DFT results

crystal  space group  case  functional  remark  result
cubic Sc$_3$FeO  Pm$\bar{3}$m  (111) in-plane biaxial strain of -1.5%, no out-of-plane cell relaxation  PET-OMat-S (machine-learned potential)  -  min. optical phonon freq. at Γ (imag. as negative) 136.5 cm-1
trigonal CaLaZn$_2$As$_2$  P$\bar{3}$m1  -  WC  doubtful: the average over energy may be far from the value at the Fermi level itself, and can even change the other way  density of states N(E) averaged over approximately E$_F$ ± 0.2 eV 0.530 states/eV per atom